First-principles data

AM05 run on LaCu2AsP (Cmcm) (remark: doubtful: it includes the strain energy of another functional's geometry) finished: formation energy = -0.70 eV/atom
WC run on Na2TiN2 (P-3m1) (remark: doubtful: it includes the strain energy of another functional's geometry) finished: formation energy = -0.68 eV/atom
r2SCAN+rVV10 run on PdNi2InSb (P3m1) finished: formation energy = -0.26 eV/atom
HSE06 run on Bi3O4I (P4/mmm) finished: formation energy = -1.12 eV/atom
PET-OMAD-S (machine-learned potential) run on ordered PbS0.4Te0.6 (R-3m) finished: formation energy = -0.43 eV/atom
PBEsol run on CeFe3B2 (P6/mmm) finished: formation energy = -0.43 eV/atom
HSE06 run on Co3Pt2Si5 (P4/mmm) finished: formation energy = -0.16 eV/atom
WC run on MnTaMoIr (F-43m) finished: formation energy = -0.20 eV/atom
PBEsol run on ordered CaTe0.8Se0.2 (C2/m) finished: formation energy = -1.72 eV/atom
LDA run on Ba2CaMgCd2P2As2 (Cm) (remark: doubtful: it includes the strain energy of another functional's geometry) finished: formation energy = -0.92 eV/atom
r2SCAN+D3(BJ) run on Hf2NbSe6 (C2/m) finished: formation energy = -1.32 eV/atom
optB86b-vdW run on ordered In0.2Al0.8Sb0.4As0.6 (I-4m2) finished: formation energy = -0.27 eV/atom
optB88-vdW run on Sr2HfNbS6 (P4/mmm) finished: formation energy = -1.85 eV/atom
SCAN run on ordered Sb0.5P0.5As2Al2 (R3m) finished: formation energy = -0.37 eV/atom
PBEsol run on Mg2Cd5STe6 (Cm) finished: formation energy = -0.54 eV/atom
PBEsol run on V4CrS4 (I4/m) finished: formation energy = -0.97 eV/atom
LDA run on YZnIn (Imm2) (remark: doubtful: it includes the strain energy of another functional's geometry) finished: formation energy = -0.51 eV/atom
PET-OMat-S (machine-learned potential) run on Pd6S (R-3m) finished: formation energy = 0.03 eV/atom
SevenNet-0 (machine-learned potential) run on ZrFe2B4 (Immm) finished: formation energy = -0.62 eV/atom
PBEsol run on MoIr2Co (Cmcm) finished: formation energy = -0.27 eV/atom
rev-vdW-DF2 run on Zn2Al2S2Se3 (P-3m1) finished: formation energy = -0.80 eV/atom
r2SCAN run on ScZrBi (P4/nmm) finished: formation energy = -0.60 eV/atom
WC run on CrRh (Pm-3m) (remark: doubtful: it includes the strain energy of another functional's geometry) finished: formation energy = 0.15 eV/atom
LAK run on ordered In0.5Ga0.5Sb (R-3m) finished: formation energy = 0.07 eV/atom
HSE06 run on CsNa2As (Pmmn) finished: formation energy = -0.43 eV/atom
MACE-MPA-0 (machine-learned potential) run on InAlPAs (Pmm2) finished: formation energy = -0.36 eV/atom
PET-MAD-S 1.6+D3(BJ) (machine-learned potential) run on MgBePbGeAs4 (C2) finished: formation energy = -0.20 eV/atom
r2SCAN run on SrPtO3 (Imma) finished: formation energy = -1.67 eV/atom
HSE06 run on HfSn3S6Se2 (P3m1) (remark: doubtful: it includes the strain energy of another functional's geometry) finished: formation energy = -0.72 eV/atom
r2SCAN run on V5Co (Cmmm) finished: formation energy = -0.07 eV/atom
r2SCAN+D3(BJ) run on In2Al4As5Bi (P3m1) (remark: doubtful: it includes the strain energy of another functional's geometry) finished: formation energy = -0.37 eV/atom
AM05 run on TaMoCo3Al3 (Pmm2) (remark: doubtful: it includes the strain energy of another functional's geometry) finished: formation energy = -0.17 eV/atom